Simulation summary

HSE06 hybrid DFT gives a molybdenum dopant on a germanium site in rutile GeO2 (No. 136) (in its lowest form at each charge) (remark: the supercell may bias an open shell's anisotropy; not checked against measurements) a transition level above the valence band top at a hydrostatic volume change of -1.5% (+2/+1) of 0.670 eV, a transition level above the valence band top at a hydrostatic volume change of +1.5% (+2/+1) of 0.748 eV, a transition level above the valence band top at -2% biaxial strain in the (001) plane (+2/+1) of 0.573 eV, a transition level above the valence band top at +2% biaxial strain in the (001) plane (+2/+1) of 0.919 eV, a transition level above the valence band top at -1% strain under uniaxial stress along [100] (+2/+1) of 0.690 eV and a transition level above the valence band top at +1% strain under uniaxial stress along [100] (+2/+1) of 0.738 eV.

r2SCAN on HSE06 geometries gives an iron dopant on a gallium site in monoclinic GaInO4Zn (No. 10) (Ga and Zn ordered in rows, charge +1, spin 2, about Cs symmetry, nucleus: O with 1 Fe at 1.81 Å and 3 In at 2.33 to 2.34 Å, 1.81 Å from the atom with the most spin) a quadrupole coupling eQVzz/h of ¹⁷O of -5.01 MHz and a net spin on the atom (in its Voronoi cell) of 0.050 electrons.

DFT (PBEsol) predicts that the band of the O-H stretch of weakly hydrogen-bonded OH bonded to Si (2 modes per cell) at the reacting site before the step O-H* + SiMe2(NMe2)2 → O-SiMe2(NMe2)* + HNMe2 on SiO2(101) (α-cristobalite, 4.9 single silanols/nm²) (1.6 nm² cell) (remark: not checked against measurements) has an infrared intensity (per cell, field normal to the surface) of 28 km/mol.

PBEsol ΔSCF on r2SCAN+rVV10 geometries predicts that a surface Rh atom (bonded to 9 Rh, and to S of the adsorbate; 0.1 Å above the adsorbate-free surface's top heavy atom) beside reacted H2S (split into S (on Rh) and 2 × H (on Rh)) on adsorbate-free Rh(111) (coverage 1.01 per nm²) (remark: other products may be lower) has a core-level Rh 3d5/2 binding energy (from the Fermi level, calibrated to one measured line) of 307.11 eV and a core-level Rh 3d5/2 binding-energy shift (relative to the substrate's own line) of -0.11 eV.